Calculated properties

crystal  space group  case  method  remark  result  measured
cubic perovskite SrTiO$_{3}$  -  (001)-plane biaxial strain: +2%  DFT-PBE  -  D$_{calc}$ 4.840 g cm⁻³; mean nearest-neighbor separation 2.143 Å; min. Sr–1NN distance 2.799 Å; distance from Sr to its farthest first-shell neighbor 2.843 Å; relative change in the (001) interplanar spacing -1.162 %  unstrained SrTiO3 (tausonite, cubic perovskite, Pm-3m): density 5.12 g/cm³
KGdIr2S6  P4/mmm  -  DFT-PBE  -  D$_{calc}$ 6.271 g cm⁻³; mean nearest-neighbor separation 2.518 Å; unit-cell parameter a 4.595 Å; length of lattice vector c 9.695 Å; mean distance between the Ir site and its first-shell neighbors 2.236 Å  -
TeI  Aea2  -  r²SCAN+D3(BJ)  -  D$_{calc}$ 5.537 g cm⁻³; mean nearest-neighbor separation 2.877 Å; unit-cell parameter a 18.72 Å; b lattice parameter 7.272 Å; length of lattice vector c 4.485 Å; mean distance between the Te site and its first-shell neighbors 2.860 Å  TeI (β, C2/m): density 5.56 g/cm³ (single crystal)
PbSbO3  Pm-3m  -  DFT-PBE  -  D$_{calc}$ 8.271 g cm⁻³; mean nearest-neighbor separation 2.290 Å; unit-cell parameter a 4.230 Å; average distance from the Pb site to its 12 nearest neighbors 2.991 Å  -
YbGePBr  R3m  -  rev-vdW-DF2  -  D$_{calc}$ 5.939 g cm⁻³; mean nearest-neighbor separation 2.698 Å; unit-cell parameter a 3.865 Å; length of lattice vector c 23.12 Å; average distance from the Br site to its 3 nearest neighbors 2.839 Å  -
MgCd$_{3}$O$_{4}$  Amm2  -  DFT-PBEsol  -  D$_{calc}$ 5.605 g cm⁻³; mean nearest-neighbor separation 2.076 Å; unit-cell parameter a 3.507 Å; b lattice parameter 8.659 Å; length of lattice vector c 8.303 Å; average distance from the Cd site to its 4 nearest neighbors 2.193 Å  -
half-Heusler DyPtBi  -  (001)-plane biaxial strain: -2.25%  DFT-PBE  -  D$_{calc}$ 12.35 g cm⁻³; mean nearest-neighbor separation 2.916 Å; min. Dy–1NN distance 2.916 Å; distance from Dy to its farthest first-shell neighbor 2.916 Å; relative change in the (001) interplanar spacing 2.392 %  -
Ca$_{3}$SnS  Pm$\bar{3}$m  -  DFT-PBE  -  D$_{calc}$ 3.000 g cm⁻³; mean nearest-neighbor separation 2.877 Å; unit-cell parameter a 5.313 Å; average distance from the Sn site to its 12 nearest neighbors 3.757 Å  -
cubic Ag$_{2}$O  Pn$\bar{3}$m  -  DFT-PBEsol  -  D$_{calc}$ 7.396 g cm⁻³; mean nearest-neighbor separation 2.037 Å; unit-cell parameter a 4.704 Å; average distance from the Ag site to its 2 nearest neighbors 2.037 Å  density 7.22 g/cm³ (cubic, 298 K), a = 4.74 Å (C3 (cuprite type), diffraction)
Mg$_{3}$ZnS$_{4}$  P4/mmm  -  DFT (LDA)  -  D$_{calc}$ 3.347 g cm⁻³; mean nearest-neighbor separation 2.519 Å; unit-cell parameter a 3.603 Å; length of lattice vector c 10.19 Å; average distance from the S site to its 6 nearest neighbors 2.547 Å  -
LaIn6  P4/nbm  -  DFT-PBEsol  -  D$_{calc}$ 7.433 g cm⁻³; mean nearest-neighbor separation 2.925 Å; unit-cell parameter a 6.580 Å; length of lattice vector c 8.544 Å; mean distance between the In site and its first-shell neighbors 2.910 Å  -
GaP  P6$_{3}$/mmc  -  DFT-PBEsol  -  D$_{calc}$ 5.024 g cm⁻³; mean nearest-neighbor separation 2.554 Å; unit-cell parameter a 3.562 Å; length of lattice vector c 6.058 Å; shortest Ga nearest-neighbor distance 2.554 Å  GaP (zincblende, F-43m): density 4138 kg/m³, or 4.138 g/cm³ (298 K)
EuO  R3m  -  DFT-PBEsol  not the ground state  D$_{calc}$ 7.142 g cm⁻³; mean nearest-neighbor separation 2.329 Å; unit-cell parameter a 3.800 Å; length of lattice vector c 9.371 Å; average distance from the Eu site to its 4 nearest neighbors 2.332 Å  EuO (Fm-3m): density 8.16 g/cm³
Fe$_{5}$Pt$_{3}$  Cmmm  -  DFT-PBE  -  D$_{calc}$ 13.25 g cm⁻³; mean nearest-neighbor separation 2.641 Å; unit-cell parameter a 7.525 Å; b lattice parameter 7.569 Å; length of lattice vector c 3.803 Å; average distance from the Pt site to its 8 nearest neighbors 2.659 Å  -
NbPt$_{2}$Ti$_{3}$  Pmc2$_{1}$  -  DFT (LDA)  -  D$_{calc}$ 11.12 g cm⁻³; mean nearest-neighbor separation 2.640 Å; unit-cell parameter a 4.422 Å; b lattice parameter 8.272 Å; length of lattice vector c 5.118 Å; mean distance between the Ti site and its first-shell neighbors 2.739 Å  -
LiNa$_{2}$CuTe$_{2}$  P$\bar{6}$m2  -  DFT-PBEsol  -  D$_{calc}$ 4.333 g cm⁻³; mean nearest-neighbor separation 2.821 Å; unit-cell parameter a 4.476 Å; length of lattice vector c 8.211 Å; average distance from the Te site to its 3 nearest neighbors 2.584 Å  -
TiMoGe  P$\bar{6}$2m  -  DFT-PBEsol  -  D$_{calc}$ 7.777 g cm⁻³; mean nearest-neighbor separation 2.578 Å; unit-cell parameter a 6.991 Å; length of lattice vector c 3.275 Å; average distance from the Mo site to its 12 nearest neighbors 2.839 Å  -
WGe$_{2}$SiO$_{8}$  Cmm2  -  DFT (LDA)  -  D$_{calc}$ 7.147 g cm⁻³; mean nearest-neighbor separation 1.834 Å; unit-cell parameter a 6.123 Å; b lattice parameter 6.211 Å; length of lattice vector c 5.928 Å; average distance from the W site to its 6 nearest neighbors 1.952 Å  -
PbSb2O6  R3  -  DFT-PBEsol  -  D$_{calc}$ 6.848 g cm⁻³; mean nearest-neighbor separation 2.056 Å; unit-cell parameter a 5.622 Å; length of lattice vector c 14.53 Å; average distance from the Pb site to its 6 nearest neighbors 2.574 Å  -
D022 TaAl$_{3}$  -  -  DFT-PBEsol  -  D$_{calc}$ 6.971 g cm⁻³; mean nearest-neighbor separation 2.709 Å; unit-cell parameter a 3.831 Å; length of lattice vector c 8.502 Å; average distance from the Ta site to its 12 nearest neighbors 2.810 Å  density 7.02 g/cm³ (given as specific gravity), a = 5.433 Å (D0_22, enlarged cell, a is sqrt2 times conventional)
Cu$_{2}$SeI$_{2}$  Pmmm  -  rev-vdW-DF2  -  D$_{calc}$ 4.988 g cm⁻³; mean nearest-neighbor separation 2.453 Å; unit-cell parameter a 3.933 Å; b lattice parameter 3.969 Å; length of lattice vector c 9.807 Å; average distance from the I site to its 2 nearest neighbors 2.548 Å  -
GaAl  R$\bar{3}$m  -  DFT-PBE  -  D$_{calc}$ 4.612 g cm⁻³; mean nearest-neighbor separation 2.882 Å; unit-cell parameter a 2.938 Å; shortest Ga nearest-neighbor distance 2.882 Å  -
InGaSb2  P3m1  -  DFT-PBEsol  -  D$_{calc}$ 5.628 g cm⁻³; mean nearest-neighbor separation 2.698 Å; unit-cell parameter a 4.452 Å; length of lattice vector c 7.358 Å; average distance from the Sb site to its 4 nearest neighbors 2.739 Å  -
Fe4N  Pm-3m  +0.5% uniaxial strain along [001]  DFT-PBEsol  -  D$_{calc}$ 7.767 g cm⁻³; average transverse strain -0.139 %  unstrained Fe4N (E2_1 cubic, Pm-3m): density 7212 kg/m³